LAK on r2SCAN geometries gives an In atom (bonded to 6 O; 2.83 Å from the defect) at interstitial H (charge -1; as H on metal; nearest metals Ga at 1.5 Å, Ga at 2.6 Å, Ga at 2.7 Å, In at 2.8 Å and Ga at 3.1 Å) in In-Ga-O in the amorphous phase (In:Ga at. ratio 1:5) (remark: such values missed their lab check, which had only other elements; a learned potential made the glass; usually not the lowest form at this charge; includes a lasting rearrangement of the glass) a ¹¹⁵In NQCC (C_Q) of -146 MHz.
PBE0-D3(BJ) on r2SCAN+rVV10 geometries gives one Ar atom in a-LaAlO3 (at one cell's bottleneck, in a ring of 4 Al, 2 La and 6 O atoms, centred 1.13 Å from the nearest atom of the undisturbed glass, closest contact Ar to O 2.59 Å) (remark: not checked against measurements; a learned potential made the glass; bonds of the glass change) an activation energy for permeation, from the gas phase to the top of the easiest path through the glass of 3.60 eV.
PBEsol ΔSCF on r2SCAN+rVV10 geometries predicts that a C atom (in C12H10Co2O6; bonded to H, C and 2 Co) of reacted dicobalt hexacarbonyl tert-butylacetylene (rearranged) on Mo(110), with half a layer of O in threefold hollows (2×1) (coverage 0.55 per nm²) (remark: not checked against measurements; other products may be lower) has a core-level C 1s binding-energy shift (relative to C bonded to H, C and 2 Co in gaseous CCTBA, after adding the adsorbate-free surface's work function) of -0.98 eV.
LAK on r2SCAN geometries predicts that an O atom (bonded to 2 In and 2 Ga; 3.95 Å from the defect) at an O vacancy (charge 0; the missing O was bonded to 2 In and 2 Ga; nearest metals In at 1.8 Å, Ga at 2.1 Å, Ga at 2.1 Å, In at 2.6 Å and Ga at 3.3 Å) in amorphous In-Ga oxide (In:Ga = 1:2) (remark: such values missed their lab check; a learned potential made the glass) has a ¹⁷O QCC (C_Q) of -1.59 MHz.
DFT-r2SCAN predicts that near-interfacial Na_i defect in a SiO2/Si3N4 stack (4.4 Å into the amorphous Si3N4 from interface 2, bonded to 4 N at charge +1, bonded to 4 N at charge -1, Fermi level at the VBM of amorphous Si3N4, against bcc Na) (remark: one site in one model; not checked against measurements) has a formation energy of the +1 charge state of -2.29 eV, a formation energy of the 0 charge state of -0.14 eV and a formation energy of the -1 charge state of 0.85 eV.
HSE06-D3(BJ)//r2SCAN+rVV10 with a CCSD(T) cluster correction gives the etch step (*Ge)SiH(OH)2 + HCl(g) → *GeH + SiHCl(OH)2(g) (HCl breaking the last Si-Ge back bond) on Ge(111), with one H on each top Ge atom (1.25 nm² cell) (remark: not checked against measurements) an energy of adsorption before reaction (negative = favourable) of -0.30 eV, an E_rxn (non-interacting products minus non-interacting reactants) of -0.63 eV, a reaction energy ΔE_r (free reactants to adsorbed products, desorption excluded) of -0.91 eV and a desorption energy E_des of the volatile product of 0.28 eV.
HISS predicts that an O vacancy near the interface of monoclinic HfO2(001) on amorphous SiO2 (2.2 Å into the amorphous SiO2 from interface 1, total charge 0, reaction: among the atoms of Si-Si + NH3, a step that breaks Si-Si and N-H and forms Hf-O, Hf-N, Hf-O, Si-O and Si-H) (remark: one path at one site in one model; a more direct path may be much lower; not checked against measurements) has a forward reaction barrier of 0.97 eV and a reverse reaction barrier of 3.55 eV.
r2SCAN with HSE06 band edges gives lead replacing hafnium in HfZrO4 [P21] (alloy with an ordered atomic arrangement) (remark: a further charge may be stable) a max. stable charge state q of 0.00 e and a minimum stable charge state of -2 e.